Simulation summary

Q: What does r²SCAN give for BaTi(AsO4)2 [P-3, no. 147]?
A: The energy offset between the first and second valence bands is 0.00 eV.

Task: estimate the r²SCAN result for CuHg2GaS4 [I-4, no. 82].
Answer: energy offset between the first and second valence bands 0.00 eV

Task: estimate the r²SCAN result for NaLuO2 [R-3m].
Answer: energy offset between the first and second valence bands 0.00 eV

Q: What does r²SCAN give for SrNb2O3(PO4)2 [R-3m, no. 166]?
A: The energy offset between the first and second valence bands is 0.00 eV.

Task: estimate the r²SCAN result for RbBaAlH6 [F-43m, no. 216].
Answer: energy offset between the first and second valence bands 1.12 eV

Task: estimate the r²SCAN result for SnGe2O6 [C2/c].
Answer: energy offset between the first and second valence bands 0.04 eV

Q: What does r²SCAN give for RbInAs2O7 [P-1, no. 2]?
A: The energy offset between the first and second valence bands is 0.00 eV.

Q: What does r²SCAN give for BaW2O6(TeO3) [Pnma, no. 62]?
A: The energy offset between the first and second valence bands is 0.00 eV.